When PbHg₂Zn₂O₅ (C2/m) is calculated with PBE, the crystallographic density Dx is 9.781 g/cm³, the mean NN distance is 2.152 Å, the a is 10.31 Å, the unit-cell parameter b is 5.013 Å, the c is 7.407 Å and the average of the 6 shortest interatomic distances from the Pb site is 2.548 Å.
We ran PET-OMat-S (machine-learned potential) on α-PbO2-type SnO2 (Pbcn) (-2.25% uniaxial strain along [100]) and found that its strain energy Es is 2.623 meV/atom and its stress along the uniaxial loading direction (positive for tension) is -2.973 GPa.